Calculated properties

[r²SCAN+D3(BJ)] BaCu₂As₂(100) [I4/mmm], thickness t = 6.3 Å: E_vac − EF = 3.82 eV
[DFT (PBE)] face-centered cubic nickel(001), thickness t = 15.6 Å: magnetic moment = 0.65 μB per atom
[r²SCAN+D3(BJ)] 4H-Ge [P63/mmc], (0001) surface, 13.1 Å film, hydrogen-capped: theoretical lowest direct bandgap = 0.530 eV
[PBE+D3(BJ)] PdTa₂S₃Se₃ [Cm]: formation enthalpy = -0.83 eV atom⁻¹